First-principles data

1. β-phase Ga2O3 (C2/m) at a doping level of 1.6×10²¹ cm⁻³ (Te substituting for 4.17% of the Ga atoms), periodic array of neutral dopants, site beside 6 O, at the undoped r2SCAN lattice, site symmetry m, no spin-orbit coupling: TASK on r²SCAN geometries (remark: not checked against measurements; another form is close in energy, and other methods may prefer it) calculated second-lowest majority-spin impurity band in the forbidden gap, mean energy relative to the valence band edge 3.60 eV, calculated E − E_V at the bottom of the second-lowest majority-spin in-gap impurity band 3.45 eV, calculated top of the second-lowest majority-spin impurity band in the gap above the valence band edge 3.68 eV, filling of the second-lowest spin-majority impurity band within the gap 100 %, Te weight of the second-lowest majority-spin in-gap impurity band 54 %, weight of the second-lowest majority-spin in-gap impurity band on the atoms neighboring Te 32 %